First-principles data

When a substitutional Ge impurity at the Zr site in ordered Hf0.5Zr0.5O2 (space group #65) is calculated with r2SCAN with HSE06 band edges (remark: such peaks were too low in GaN), the emission peak energy for radiative hole capture in charge state -2 is 2.27 eV.

When W on Ga's site in β-Ga2O3 (space group C2/m) (on the Ga site with 6 O neighbours at a mean 2.00 Å, net spin 1 μB at charge +2 and 2 μB at charge +1) is calculated with DD-r2SCAN (remark: such values missed their lab check), the vertical transition energy for radiative electron capture, initial charge state +2 is 0.95 eV and the vertical photoionisation energy for electron release from charge state +1 is 3.11 eV.

When the gas-phase reaction Zr(SiH3)Cl3 → Zr(SiH3)Cl2 + Cl is calculated with a collision-limit estimate on PBE0-D3(BJ) (remark: not checked against measurements), the log10 of an upper bound on the high-pressure rate constant in s⁻¹ at 200 °C is -36.9, the log10 of an upper bound on the high-pressure rate constant in s⁻¹ at 300 °C is -27.4 and the log10 of an upper bound on the high-pressure rate constant in s⁻¹ at 400 °C is -20.7.

When the Li interstitial in GaP (at the global minimum of its migration energy profile) is calculated with PBEsol (remark: not checked against measurements), the relaxation volume for q = +1, E_F at the VBM is 8.7 Å³ and the relaxation volume in charge state +1 with the Fermi level at the conduction band minimum is 5.3 Å³.

When gaseous AlMe(NMe2) (name: (dimethylamido)(methyl)aluminium) is calculated with ωB97M-V//ωB97X-D3(BJ), the ΔE for cation relaxation from the neutral equilibrium structure is -0.93 eV and the energy of the optimised anion relative to the vertically formed anion is -0.29 eV.

When W at the coincidence interface of Ru(0001) with TiN(001) (one solute atom per 1.01 nm², matched at 16:11 surface cells, rotated by 4.3°, TiN strained by 3.1% and -0.2%) is calculated with RPBE (remark: the same calculation in r2SCAN missed its lab check; an idealized interface, with no sites tried inside the TiN), the solute-induced change in the work of separation per solute atom in the Rice-Wang model, solute on the TiN side after fracture (negative = embrittling) is 5.45 eV.

We ran r²SCAN on a substitutional Ta impurity at the Ni site in B2 NiAl (space group #221) (remark: not checked against measurements) and found that its one third of the trace of the isotropic elastic dipole tensor, Tr(P)/3 (positive if the defect expands the lattice) is 13.5 eV.

We ran r2SCAN+rVV10 on the short-circuited TaC(111)/wz-GaN(0001)/TaC(111) heterostructure with each electrode terminated by its Ta plane (8 cation planes thick, rock-salt TaC strained to fit the film, single domain, planes counted from the interface that the polarization points away from) (remark: not checked against measurements; an interface reacted) and found that its electronic density of states D(E_F) in cation layer 1 is 0.061 per eV per cation, its electronic density of states D(E_F) in cation layer 2 is 0.0056 per eV per cation, its electronic density of states D(E_F) in cation layer 3 is 0.00094 per eV per cation, its electronic density of states D(E_F) in cation layer 4 is 0.00037 per eV per cation, its electronic density of states D(E_F) in cation layer 5 is 0.0014 per eV per cation and its electronic density of states D(E_F) in cation layer 6 is 0.0048 per eV per cation.

We ran r2SCAN+rVV10 on the band of the Hf-O stretch of OH bonded to Hf (mixed with the torsion of OH bonded to Hf; 2 modes per cell) at the reacting site before the step O-H* + HfI4 → O-HfI3* + HI on hydroxylated monoclinic HfO2(-111), with 2.3 terminal OH and 2.3 bridging OH per nm² (1.3 nm² cell) (remark: not checked against measurements; less sure, as it couples to atoms that were held) and found that its out-of-plane IR intensity per cell is 100 km/mol.

We ran DD-PBE0 on HSE06 geometries on an Al–F defect pair (Al_Ga–F_i) in InGaZnO4 (space group #10) (Ga and Zn ordered in rows, charge 0, spin 1/2, about C1 symmetry, nucleus: Zn with 5 O at 1.96 to 2.20 Å, 2.2 Å from the atom with the most spin) and found that its zinc-67 nuclear quadrupole coupling constant (NQCC) is -8.04 MHz and its local spin population from Voronoi analysis is -0.001 electrons.

We ran HSE06 on r2SCAN geometries on Se-doped InP (F-43m, 6.25% of P sites substituted, 1.2×10²¹ cm⁻³) (periodic doping, neutral charge state, lattice vectors held at pristine r2SCAN+rVV10 values, SOC off) (remark: this method missed its lab check; the sampled k-points may miss some valleys) and found that its E_F − E_VBM is 2.428 eV, its increase in the optical absorption threshold energy is 1.171 eV, its optical effective mass of electrons m*_opt is 0.291 m_e and its bare free-carrier plasmon energy is 2.41 eV.

When gaseous InMeF(dmp) (name: (3-dimethylaminopropyl)fluoro(methyl)indium) is calculated with ωB97M-V//ωB97X-D3(BJ), the ΔE for cation relaxation from the neutral equilibrium structure is -1.03 eV.

When Ti2TlC (space group P63/mmc) (r2SCAN structure) is calculated with r2SCAN + spin-orbit coupling + Boltzmann transport with a constant mean free path (remark: the same calculation in r2SCAN missed its lab check; so anisotropic that a polycrystal's value can lie far from the mean), the low-field ordinary Hall constant at 295 K for a field applied along the a direction (positive if hole-like) is 3.07 ×10⁻¹⁰ m³/C, the weak-field ordinary Hall constant at 295 K for a c-axis field (positive if hole-like) is 4.45 ×10⁻¹⁰ m³/C and the direction-averaged ordinary low-field Hall coefficient R_H at 295 K (negative for electrons) is 3.53 ×10⁻¹⁰ m³/C.

We ran RPBE//rev-vdW-DF2 on splitting of CCHCHCHCCHC* into co-products CCHCHCHC* and CHC* on the (111) face of nickel and found that its forward activation barrier from the adsorbed reactant is 0.64 eV.

When the second transition state in the aqueous cleavage of the Si-N bond of Si(NH2)2F-NHSiH3 (a cluster model of silicon nitride) by HO2⁻ (keeping its O-O bond) (3 further explicit waters, etchant at 1 mol/L, associative path; at this point: H transfer) is calculated with ωB97M-V/SMD//B3LYP-D4, the WBI of the Si–N bond to the leaving group is 0.47, the IAO net charge q(Si) of the central atom is 1.77 e and the IAO charge on the leaving N is -1.06 e.

We ran r2SCAN+rVV10 on a shorted BaTiO3 FeCAP (P4mm phase, (001) orientation) with RuO2-terminated SrRuO3(001) on both sides (17 cation planes thick, ending in BaO, at -2% biaxial strain, cubic perovskite SrRuO3 strained to fit the film, abrupt single-domain model, at the interface that the polarization points toward) (remark: not checked against measurements) and found that its d(outermost film cations–first electrode plane) is 1.97 Å, its buckling of the first electrode layer is 0.01 Å, its area-normalized Bader charge of the adjacent half-electrode is -2.04 e/nm², its average Bader charge of the film's outermost O atoms is -1.21 e and its max. height of film O above the film's terminating cation layer is -0.15 Å.

When a C atom (in a molecule with no bond to the surface; bonded to 2 H, N and C; one of 4 alike) of intact adsorbed Zr(NEtMe)4 on amorphous SiO2 with 4.1 Si-CH3 per nm² (coverage 0.69 per nm²) is calculated with r2SCAN+rVV10 (remark: one small patch, and a learned potential made the glass), the carbon–hydrogen bond length is 1.10 Å, the carbon–nitrogen bond length is 1.45 Å, the C-C bond distance is 1.53 Å and the height h above the top non-H atom of the adsorbate-free slab is 2.9 Å.

We ran r2SCAN + Landauer transport on the Σ29 (423)[11-2] symmetric tilt grain boundary in fluorite CoSi2 (remark: this method missed its lab check on pure metals' clean boundaries) and found that its specific resistance is 1.85 fΩ m², its 1 − T̄ (T̄ = mean electron transmission probability) is 60.1 % and its area-normalised Landauer conductance, G/A is 0.3254 ×10¹⁵ S/m².

We ran LDA on wurtzite ZnO with Ca on 25% of the cation sites ((0001) film at -3% biaxial strain, one quasi-random Zn36Ca12O48 cell, single domain) (remark: the same calculation in r2SCAN+rVV10 missed its lab check) and found that its d33,eff of a clamped film along the film normal is 6.00 pm/V.

When F⁺ fragment ion production via e⁻ + GeF(NH2)3 → Ge(NH2)3 + F⁺ + 2e⁻ in the gas phase is calculated with r2SCAN-D4//ωB97X-D3(BJ) (remark: not checked against measurements), the thermochemical threshold at 0 K is 22.98 eV.

When the fragmentation of gaseous In(NH2)3 into In(NH2)2 and NH2⁻ upon electron capture is calculated with CCSD(T)//ωB97X-D3(BJ) (remark: not checked against measurements), the thermochemical threshold at 0 K is 2.37 eV.

When Si-site C complexed with H in the vicinity of the interface between SiO2 and basal-plane 4H-SiC (depth 3.2 Å in the 4H-SiC, SiO2 on Si-face (0001), interface 1) is calculated with HSE06 (remark: one site in one model; the passivant doesn't stay bonded at the defect; this method missed its lab check), the position of the +1/0 charge transition level relative to the valence-band maximum of 4H-SiC is 1.51 eV and the position of the 0/-1 charge transition level relative to the valence-band maximum of 4H-SiC is 2.20 eV.

We ran RPBE-D3(0) on r2SCAN+rVV10 geometries on one Xe atom on free-standing monolayer h-BN with a four-atom hole (one N and its three neighbours) whose 6 rim atoms are replaced by O (remark: r2SCAN+rVV10 missed its lab check on the few such cases measured) and found that its adsorption energy at the physisorption minimum (negative for binding) is -0.147 eV.

When the gas-phase dissociation AlMe(OtBu) → Al(OtBu) + CH3 is calculated with r2SCAN-D4//ωB97X-D3(BJ) (remark: not checked against measurements), the BDE(0 K) is 1.48 eV.

We ran r²SCAN on an In atom (bonded to 6 O; 3.53 Å from the defect) at an O vacancy holding one H (charge -1; as H on metal; the missing O was bonded to 2 In and 1 Ga; nearest metals In at 1.4 Å, In at 1.9 Å, Ga at 2.2 Å, In at 3.4 Å and In at 3.4 Å) in amorphous indium gallium oxide with an atomic In:Ga ratio of 2:1 (remark: not checked against measurements; a learned potential made the glass; metals trap two of the electrons, and in HSE06 such forms are almost never as stable as charge +1; without the cell's charged background, about 0.2 eV higher per unit of positive charge; with the core hole its sign may differ) and found that its In 1s BE shift (initial state only) vs. mean In BE of the defect-free film is -0.28 eV and its initial-state In 1s core-level binding energy shift relative to the same atom in the defect-free structure is 0.05 eV.

We ran r2SCAN+rVV10 on the reaction Ru(EtCp)2 → C14H17Ru* + H* (by C-H scission; Ru(EtCp)2 = bis(ethylcyclopentadienyl)ruthenium) at a full inhibitor layer of benzenethiol (bound by PhSH → C6H5S* + ½ H2; 5.4 per nm²), less one molecule per cell, on clean (111) facet of Cu (supercell area of 1.48 nm²) (remark: an unconfirmed saddle; the inhibitors move aside, over an unknown barrier) and found that its Bader net atomic charge of the reacting C at the saddle point is -0.16 e and its Bader net atomic charge of the reacting H at the saddle point is -0.14 e.

We ran PBEsol ΔSCF on r2SCAN geometries on a substitutional Y impurity at the Ca site in CaF2 (space group #225) (charge +1, atom: Ca with 8 F at 2.33 to 2.42 Å, 3.9 Å from the defect) (remark: such values missed their lab check, which had only other elements) and found that its ΔE_B(Ca 2p) relative to the perfect crystal is 0.51 eV.

We ran r2SCAN+rVV10//rev-vdW-DF2 on dissociation of adsorbed CH3CH(CH3)O into adsorbed CH3CHCH3 and an adsorbed O atom on Al-terminated γ-TiAl(110) (remark: the same calculation in rev-vdW-DF2 missed its lab check; the slab's lower magnetic state isn't used) and found that its forward activation barrier from the adsorbed reactant is 1.02 eV.

We ran r2SCAN-D4/SMD//B3LYP-D4 with 12 explicit outer waters on the aqueous equilibrium [Si(OH)4] + C2H6O2 ⇌ [Si(C2H5O2)(OH)3] + H2O (ligand, in any protonation state: ethylene glycol) (remark: not checked against measurements, and ωB97M-V/SMD's mean absolute error on binding constants is 1.8 log units) and found that its log K at 25 °C is -2.2.

When one N atom replacing one O atom in amorphous In-Ga-Zn oxide (In:Ga:Zn atomic ratio 5:1:6) (threefold O site in the pristine host, with Ga at 1.83 Å, Zn at 1.90 Å and In at 2.20 Å) is calculated with HISS (remark: a learned potential made the glass; not checked against measurements, and a related check on crystals missed; a single hole may be bound too weakly; one site in one model), the effective Hubbard correlation energy U of the defect is 0.74 eV.

When the decomposition of adsorbed SiHN(C(CH3)(NCH(CH3)2))(CH(CH3)2) to adsorbed SiN(C(CH3)(NCH(CH3)2))(CH(CH3)2) and an adsorbed hydrogen atom on the Ni termination of δ-Ni2Si(100) (indexed with b < a < c) is calculated with harmonic transition-state theory on optB88-vdW//rev-vdW-DF2 (remark: the same calculation in rev-vdW-DF2 missed its lab check on barriers; the surface itself rearranges), the base-10 logarithm of the forward reaction rate constant in s⁻¹ at 200 °C is 13.0, the base-10 logarithm of the forward reaction rate constant in s⁻¹ at 300 °C is 13.1, the base-10 logarithm of the forward reaction rate constant in s⁻¹ at 400 °C is 13.1 and the log10 of the reverse rate coefficient in s⁻¹ per surface site at 300 °C, for unit coverages of the reacting species is 10.6.

When SiH(NMe2)3 adsorbed on bare Ti(0001) (coverage 0.84 per nm², reacted: split into SiC6H17N3 (on Ti) and 2 × H (on Ti), 1 Si-H and 1 C-H bonds opened) is calculated with vdW-DF2 (remark: the same calculation in r2SCAN+rVV10 missed its lab check; other products may be lower), the reactive adsorption energy E_ads vs. gas-phase adsorbate (more negative = stronger binding) is -3.24 eV.